First-principles data

DFT (r2SCAN) run on Ca2MgPN in Pmm2 finished: net spin moment = 0.00 μB per atom
DFT-PBEsol run on hexagonal KNbTe2 in #194 finished: formation energy from the elements = -0.68 eV atom⁻¹